First-principles data

Compound & Space group & Method & Bulk modulus [GPa] \\
\hline
AlAs$_{3}$Ca$_{3}$ & P6$_{3}$/m & r2SCAN meta-GGA & 42 \\
Rh$_{5}$Ti$_{3}$ & Pbam & r2SCAN meta-GGA & 225 \\
CsNiO$_{2}$ & Fd$\bar{3}$m & r2SCAN+U & 85 \\
MoO$_{4}$Sn & C2 & r2SCAN meta-GGA & 10 \\